Ni_Si substitution at the Σ11 (113)[1$\bar{1}$0] STGB in CaF2-type CoSi$_{2}$, boundary loaded with 1.07 solute atoms per nm²
functional: r2SCAN
remark: not checked against measurements
segregation energy from the same sort of site in bulk CoSi$_{2}$ (negative if bound) at the most stable site: -1.45 eV